Computed values

[RPBE//r2SCAN+rVV10] α-cristobalite SiO2(101) with 4.9 F per nm², etch step (*O)2SiF2 + HF(g) + NH3(g) → (*O)SiF3 + *OH + NH3(g) (HF breaking the Si-O back bond, with NH3 as the proton's relay; once the site has reacted with 1 HF), 1.63 nm² cell (remark: r2SCAN+rVV10 missed its lab check on barriers; a barrierless path may exist; a higher saddle may lie on the way; the saddle covers only a later part of the step; the saddle covers only part of the step): ΔE‡_rev (adsorbed products → TS) = 0.28 eV
[RPBE//r2SCAN+rVV10] a-Si3N4 with 4.3 NH2/nm² and 4.3 NH/nm², etch step (*N)3Si(NH2) + HF(g) + H2O(g) → (*N)2SiF(NH2) + *NH + H2O(g) (HF breaking the Si-N back bond, with H2O as the proton's relay), at the Si atom initially coordinated to four N atoms at 1.73, 1.73, 1.79 and 1.79 Å, breaking the 1.79 Å bond, 1.16 nm² supercell (remark: r2SCAN+rVV10 missed its lab check on barriers; a higher saddle may lie on the way; a lower path may exist; its edge-sharing tetrahedra may be unusually reactive; one patch of a glass that a learned potential made; one site of one small amorphous model; the product has a lower form; the surface is metastable, as it has a lower form): ΔE‡_rev (adsorbed products → TS) = 0.36 eV
[RPBE//r2SCAN+rVV10] H-terminated Ge(110) (one H per surface Ge atom), etch step (*Ge)(*GeH)2Ge(OH) + H2O(g) + NH3(g) → (*GeH)2Ge(OH)2 + *GeH + NH3(g) (H2O breaking the Ge-Ge back bond, with NH3 as the proton's relay), simulation cell of 1.36 nm² (remark: r2SCAN+rVV10 missed its lab check on barriers; a higher saddle may lie on the way; the saddle covers only a later part of the step; the saddle covers only part of the step): ΔE‡_rev (adsorbed products → TS) = 1.18 eV